Calculated properties

Compound & Space group & System & Method & Result \\
\hline
MoFe3Si2 & P4/mmm & +1.6% uniaxial strain along [001] & MACE-MPA-0 (machine-learned potential) & lowest Γ-point phonon frequency excluding acoustic modes (imaginary reported as negative) 94.53 cm⁻¹ \\
HgCN2 & P21/c & +2.4% uniaxial strain along [001] & rVV10 & lowest Γ-point phonon frequency excluding acoustic modes (imaginary reported as negative) 32.66 cm⁻¹ \\
MgHgTe2 & P-4m2 & -1% biaxial strain in the (001) plane & PET-OMat-S+D3(BJ) (machine-learned potential) & lowest Γ-point phonon frequency excluding acoustic modes (imaginary reported as negative) 22.07 cm⁻¹ \\
magnesium cadmium oxide Mg6CdO7 & R-3m & - & r²SCAN & lowest Γ-point phonon frequency excluding acoustic modes (imaginary reported as negative) 79.45 cm⁻¹; lattice thermal conductivity (κ_xx + κ_yy + κ_zz)/3 at 300 K 15.43 W/(m·K); κ_L perpendicular to c at 300 K 18.94 W/(m·K); lattice thermal conductivity κ_L along c at 300 K 8.402 W/(m·K); average lattice thermal conductivity of the isotopically pure crystal at 300 K 16.37 W/(m·K) \\
PbSi5C4Ge2 & P3m1 & - & PET-MAD-S 1.6 (machine-learned potential) & lowest Γ-point phonon frequency excluding acoustic modes (imaginary reported as negative) 36.88 cm⁻¹ \\
Eu2CdBi2 intermetallic & Cmc21 & - & PET-OMat-S (machine-learned potential) & lowest Γ-point phonon frequency excluding acoustic modes (imaginary reported as negative) 36.94 cm⁻¹ \\
CaMg2AsBi & P3m1 & - & r²SCAN & lowest Γ-point phonon frequency excluding acoustic modes (imaginary reported as negative) 83.95 cm⁻¹; lattice thermal conductivity (κ_xx + κ_yy + κ_zz)/3 at 300 K 3.489 W/(m·K); κ_L perpendicular to c at 300 K 3.591 W/(m·K); lattice thermal conductivity κ_L along c at 300 K 3.285 W/(m·K); average lattice thermal conductivity of the isotopically pure crystal at 300 K 3.509 W/(m·K) \\
BaSc2Y intermetallic & P4/mmm & - & HSE & lowest Γ-point phonon frequency excluding acoustic modes (imaginary reported as negative) 61.08 cm⁻¹ \\
Al7P2As3N2 & R3m & - & SevenNet-l3i5 (machine-learned potential) & lowest Γ-point phonon frequency excluding acoustic modes (imaginary reported as negative) 39.91 cm⁻¹ \\
barium tantalum bismuth oxide BaTaBiO6 & P312 & - & HSE & lowest Γ-point phonon frequency excluding acoustic modes (imaginary reported as negative) 67.52 cm⁻¹ \\
Nb7Au intermetallic & P4/mmm & P = 4 GPa & r²SCAN & lowest Γ-point phonon frequency excluding acoustic modes (imaginary reported as negative) 96.69 cm⁻¹ \\
Sc6Al2CN & Fm-3m & - & GGA-PBEsol & lowest Γ-point phonon frequency excluding acoustic modes (imaginary reported as negative) 108.0 cm⁻¹; dimensionless electron–phonon coupling λ_el-ph 0.105; electron mean free path (EMFP) at 300 K 14.31 nm \\
ZnCrF6 & R-3 & - & HSE & lowest Γ-point phonon frequency excluding acoustic modes (imaginary reported as negative) 90.55 cm⁻¹ \\
GeSiC & P3m1 & -1% uniaxial strain along [0001] & GGA-PBEsol & lowest Γ-point phonon frequency excluding acoustic modes (imaginary reported as negative) 80.55 cm⁻¹ \\
calcium zinc silicide CaZnSi & I41md & - & GGA-PBEsol & lowest Γ-point phonon frequency excluding acoustic modes (imaginary reported as negative) 109.5 cm⁻¹; phonon-induced electrical resistivity parallel to the basal plane at 300 K 34.05 μΩ-cm; c-axis electron-phonon resistivity at 300 K 105.8 μΩ-cm; dimensionless electron–phonon coupling λ_el-ph 0.519; electron mean free path (EMFP) at 300 K 4.261 nm \\
titanium vanadium tungsten nitride TiVW2N4 & Amm2 & - & GGA-PBEsol & lowest Γ-point phonon frequency excluding acoustic modes (imaginary reported as negative) 178.5 cm⁻¹; dimensionless electron–phonon coupling λ_el-ph 0.212; electron mean free path (EMFP) at 300 K 10.21 nm \\
MgZn5O6 & P-3m1 & +1% uniaxial strain along [0001], other dimensions held & GGA-PBEsol & lowest Γ-point phonon frequency excluding acoustic modes (imaginary reported as negative) 63.33 cm⁻¹ \\
sodium lanthanum gold antimonide NaLaAuSb & F-43m & - & GGA-PBEsol & lowest Γ-point phonon frequency excluding acoustic modes (imaginary reported as negative) 53.80 cm⁻¹; lattice thermal conductivity (κ_xx + κ_yy + κ_zz)/3 at 300 K 0.567 W/(m·K); average lattice thermal conductivity of the isotopically pure crystal at 300 K 0.567 W/(m·K) \\
D0a TiCu3 & - & -0.5% [100] uniaxial strain & GGA-PBEsol & lowest Γ-point phonon frequency excluding acoustic modes (imaginary reported as negative) 118.6 cm⁻¹ \\
Al5Sb3Te3 & Pmm2 & - & PET-MAD-S 1.6 (machine-learned potential) & lowest Γ-point phonon frequency excluding acoustic modes (imaginary reported as negative) 38.04 cm⁻¹ \\
IrRhCdGa intermetallic & F-43m & - & r²SCAN & lowest Γ-point phonon frequency excluding acoustic modes (imaginary reported as negative) 144.3 cm⁻¹ \\
TaRu3Co2 intermetallic & P-6m2 & - & SevenNet-0 (machine-learned potential) & lowest Γ-point phonon frequency excluding acoustic modes (imaginary reported as negative) 32.88 cm⁻¹ \\
sodium scandium osmium hydride NaScOsH6 & F-43m & lattice parameters set to NaLaOsH6 values & r²SCAN & lowest Γ-point phonon frequency excluding acoustic modes (imaginary reported as negative) -197.9 cm⁻¹; direction-averaged optical dielectric constant 5.781; orientationally averaged refractive index in the long-wavelength limit 2.404; double refraction (n_e − n_o) 0.000 \\
HgO2 (mercuric peroxide) & Pa-3 & - & r²SCAN & lowest Γ-point phonon frequency excluding acoustic modes (imaginary reported as negative) 39.97 cm⁻¹ \\
Sr2Ru2NiIrAs4 & C222 & (010) in-plane biaxial strain of -2.4% & PET-OMat-S (machine-learned potential) & lowest Γ-point phonon frequency excluding acoustic modes (imaginary reported as negative) 16.72 cm⁻¹ \\
hafnium zirconium titanium nitride Hf2ZrTi3N6 & C2/m & -0.8% [100] uniaxial strain & r²SCAN & lowest Γ-point phonon frequency excluding acoustic modes (imaginary reported as negative) 85.02 cm⁻¹ \\
rubidium lithium bismuth antimonide Rb4Li2BiSb & Amm2 & - & HSE & lowest Γ-point phonon frequency excluding acoustic modes (imaginary reported as negative) 41.57 cm⁻¹ \\
Zn2SnSiN4 & I-4 & - & PET-MAD-S 1.6 (machine-learned potential) & lowest Γ-point phonon frequency excluding acoustic modes (imaginary reported as negative) 166.5 cm⁻¹; lattice thermal conductivity (κ_xx + κ_yy + κ_zz)/3 at 300 K 40.02 W/(m·K); κ_L perpendicular to c at 300 K 40.54 W/(m·K); lattice thermal conductivity κ_L along c at 300 K 38.97 W/(m·K); average lattice thermal conductivity of the isotopically pure crystal at 300 K 43.77 W/(m·K) \\
Cd5Hg2S6Se & Imm2 & +1% [100] uniaxial strain & HSE & lowest Γ-point phonon frequency excluding acoustic modes (imaginary reported as negative) 24.46 cm⁻¹ \\
cesium actinium selenide CsAcSe2 & P63/mmc & (11-20) in-plane biaxial strain of +1.6% & GGA-PBEsol & lowest Γ-point phonon frequency excluding acoustic modes (imaginary reported as negative) 23.78 cm⁻¹; direction-averaged optical dielectric constant 5.055; orientationally averaged refractive index in the long-wavelength limit 2.248 \\
Zn3S2Te & I-4m2 & - & DFT-LDA & lowest Γ-point phonon frequency excluding acoustic modes (imaginary reported as negative) 58.87 cm⁻¹ \\
aluminum rhodium silicide AlRh2Si & P4/mmm & - & GGA-PBEsol & lowest Γ-point phonon frequency excluding acoustic modes (imaginary reported as negative) 78.34 cm⁻¹ \\